W₈CoNi in P4/m, superlattice period 1 + 1 / GGA-PBEsol / formation energy: 0.2 eV/atom
Zr₂Ti₂TeSSe₆ in Pm, superlattice period 1 + 1 / rev-vdW-DF2 / DOS within ~0.4 eV of EF: 0.385 states/eV per atom
Hf₂CoNi in P2₁/m / N12 (remark: doubtful: it includes the strain energy of another functional's geometry) / formation energy: -0.5 eV/atom
Ti4Zn2ON in Amm2, 1 + 1 superlattice / r²SCAN / mean nearest-neighbour (NN) distance of oxygen for a coordination number of 6: 2.109 angstrom
Ti₂Cr in I4/mmm / PBEsol+DMFT / maximum dynamically screened moment of a d shell in the paramagnetic state: 0.516 Bohr magnetons / largest unscreened (instantaneous) d-shell local moment: 2.031 Bohr magnetons / QP mass enhancement: 1.304
CaBiSbO₄ in C2/m, superlattice period 2 + 2 / AM05 / electron effective mass m*: 0.63 m₀
chromium thiochloride, two-dimensional (2D) nanosheet, bilayer, 0° twist, Cl atop Cr / HSE / maximum local spin moment: 2.992 Bohr magnetons
Co2GaGe in Fm-3m / r²SCAN / average volume per atom: 12 Å³ per atom
MoWN₂ in P6̄m2, superlattice period 3 + 3 / r²SCAN / DOS within ~0.4 eV of EF: 0.547 states/eV per atom
Rh₂PtTi₂Al₂ in R3m, superlattice period 1 + 1 / MS2 (remark: doubtful: it includes the strain energy of another functional's geometry) / formation energy: -0.9 eV/atom
Sr2MnZnO2SeS in P3m1, 2 + 2 superlattice / GGA-PBEsol (remark: doubtful: the result may have an error that comes from the set-up or the analysis) / energy at which optical absorption first reaches 10 per micrometre: 3.199 eV
MgHgCd₂Se₄ in P222₁, superlattice period 2 + 2 / M08-SO / calculated band gap Eg: 2.9 eV
BaSrC4 in Cm, 1 + 1 superlattice / rSCAN / electron effective mass m*: 0.54 m₀
Mn2Fe4SnSi in P4/nmm, 2 + 2 superlattice / r²SCAN (remark: doubtful: the average over energy may be far from the value at the Fermi level itself, and can even change the other way) / electron spin polarization in an energy window around EF: -23.67 %
TiCu₂ in P6/mmm / HSE / calculated band gap Eg: 0.0 eV
TaAu₃Zn₂ in P4/mmm / r²SCAN / DOS within ~0.4 eV of EF: 0.363 states/eV per atom